r²SCAN run on Be1 C1 Ge1 Te1 in I2_12_12_1, #24 finished: ΔEf = 0.40 eV per atom
GGA-PBE run on CsCl-type TiCu finished: volumetric mass density = 6.287 g/cc, mean nearest-neighbor separation = 2.674 Å, a-axis length = 3.087 Å, mean Ti-site bond distance (CN = 8) = 2.674 Å [expt.: TiCu (amorphous): density 6.25 g/cm³]
GGA-PBEsol run on Hf1 S3 Sn1 in Pnma, #62, -3% uniaxial strain along [010], other dimensions held finished: calculated direct gap Eg,dir = 0.723 eV
GGA-PBEsol run on YAgSTe in Pmm2 (remark: doubtful: the gap is so narrow that the bands may be inverted) finished: hole effective mass (harmonic mean over directions) = 0.733 m_e
GGA-PBE run on W3MoO12 in P4, -2% uniaxial strain along [001] finished: strain energy = 2.568 meV/atom, σ_uniaxial (tensile > 0) = -2.923 GPa
PET-OMat-S (machine-learned potential) run on InGaAlP3 in P3m1, +1% biaxial strain in the (0001) plane finished: volume = 23.0 Å³ per atom
GGA-PBEsol run on Mg5 S3 Se2 in R3m, #160 finished: ΔEf = -1.33 eV per atom
GGA-PBE run on Al3 In1 N8 Sc4 in C2/m, #12, -0.5% uniaxial strain along [100] finished: largest Al–ligand distance in the first coordination shell = 2.287 Å, average lateral strain = 0.129 %